Computed values

With transition-state theory on r²SCAN+rVV10, we obtain for the reaction O-H* + HBpin → O-B(pin)* + H2 (HBpin = pinacolborane) on methylated amorphous SiO2 (a model of SiOCH), with 2.8 Si-CH3 and 1.4 OH per nm² (1.45 nm² cell, gas at 10 Pa) (remark: not checked against measurements; one patch of a glass that a learned potential made; the slab may have a lower form) a log10 of the attempt frequency for desorption of the volatile product in s⁻¹ at 250 °C of 11.9 and a log10 k_des (k_des in s⁻¹) for the gaseous product at 250 °C of 12.0.
Calculations on the reaction Si-H* + aniline → Si-NHPh* + H2 on 4H-SiC(0001):H (one Si–H bond per topmost Si) (0.98 nm² cell, gas at 10 Pa) with transition-state theory on r²SCAN+rVV10 (remark: not checked against measurements; on the hexagonally stacked one of this polytype's two terraces) yield a log10 of the attempt frequency for desorption of the volatile product in s⁻¹ at 250 °C of 11.8 and a log10 k_des (k_des in s⁻¹) for the gaseous product at 250 °C of 12.3.